Formula  Space group  Theory  Result
tetragonal BaMg2P2  I4/mmm  r2SCAN  bulk over shear modulus 1.89; longitudinal sound speed 4.91 km/s; transverse sound speed 2.73 km/s; mean sound speed 3.05 km/s; Debye temperature 314 K; minimum lattice thermal conductivity 0.69 W/(m K)
Tutton salt K2Cu(SeO4)2·6H2O  -  r2SCAN  electron mass (at 4° from a) 43 m_e
Co23B6  Fm-3m  r2SCAN  permittivity at 633 nm (ε1) -5.4; permittivity at 633 nm (ε2) 23
monoclinic Mn3Te4  C2/m  r2SCAN  bulk modulus 46 GPa
double perovskite Sr2CeIrO6  -  r2SCAN  mean Bader charge (Sr) 1.62 e; mean Bader charge (Ce) 2.25 e; mean Bader charge (Ir) 1.82 e; mean Bader charge (O) -1.22 e
tetragonal Ti2AuSn  I4/mmm  r2SCAN  permittivity at 633 nm (ε1) 3.4; permittivity at 633 nm (ε2) 22
orthorhombic Zr3N  Cmme  r2SCAN  colour CIELAB (L*) 80; colour CIELAB (a*) 0.00; colour CIELAB (b*) 2; colour CIELAB (C*) 2
monoclinic MgBeS2  Cm  r2SCAN shifted to the HSE06 gap  refractive index at long wavelengths 2.10; electronic permittivity 4.40; refractive index at 589 nm 2.15; birefringence at long wavelengths 0.012; birefringence at 589 nm 0.014; Abbe number 28